First-principles data

Task: estimate the r²SCAN result for Zr diffusing along a symmetric Σ5 (310)[001] tilt boundary in BCC molybdenum (remark: this method missed its lab check).
Answer: segregation energy referenced to the solute's lowest-energy site in bulk Mo (negative values favor segregation) -0.47 eV